rVV10 run on trigonal Bi4Sb2Se3Te6 (P3m1), neutral bismuth vacancy (site 1 of 4), supercell size: 45 atoms (remark: doubtful: the moment doesn't fit the electron count, so bands are partly filled on this k-mesh) finished: total spin magnetic moment of the cell = 1.306 μ_B, max. atomic spin moment ms = 0.194 μ_B
AM05 run on pyrite-type PbO2, aluminum incorporated on the lead sublattice, substituted fraction x = 1/16 (remark: doubtful: the run may have ended in a false, metastable or unconverged electronic or spin state) finished: total spin magnetic moment of the cell = 0.001 μ_B, max. atomic spin moment ms = 0.000 μ_B